| Crystal | Symmetry | Case | Functional | Remark | Result |
|---|---|---|---|---|---|
| Ge2S3Te | - | sheet | LDA | - | D(E) averaged from about 0.2 eV below to about 0.2 eV above E_F 0.250 states/eV per atom |
| MoNi₅Al₄ | P4/mmm | (001)-plane biaxial strain: +1% | LDA | - | D(E) averaged from about 0.2 eV below to about 0.2 eV above E_F 0.615 states/eV per atom |
| Zr₃Co₂Cu | Cmmm | - | PBEsol | - | D(E) averaged from about 0.2 eV below to about 0.2 eV above E_F 0.968 states/eV per atom |
| Ga₄BNAs₄ | Imm2 | - | SCAN+rVV10 | - | D(E) averaged from about 0.2 eV below to about 0.2 eV above E_F 0.085 states/eV per atom |
| Ti₆NiIn | Pm3̄ | under an applied pressure of 1.5 GPa | r2SCAN+SOC | - | D(E) averaged from about 0.2 eV below to about 0.2 eV above E_F 1.085 states/eV per atom |
| Ni₃Sn₄ | P3̄m1 | - | PBEsol | doubtful: the average over energy may be far from the value at the Fermi level itself, and can even change the other way | D(E) averaged from about 0.2 eV below to about 0.2 eV above E_F 0.474 states/eV per atom |
| PdAl₂ | Fm3̄m | (110) plane strained biaxially by -1.5%, remaining dimensions unchanged | r2SCAN-L | - | D(E) averaged from about 0.2 eV below to about 0.2 eV above E_F 0.383 states/eV per atom; Fermi-surface average of v_F 10.54 10⁵ m/s; strain energy per atom 6.502 meV atom⁻¹; mean in-plane normal stress in the tension-positive convention -4.075 GPa |
| MgHg2Te3 | P-3m1 | on the lattice of CdHg2Te3 | mBEEF | - | D(E) averaged from about 0.2 eV below to about 0.2 eV above E_F 0.531 states/eV per atom |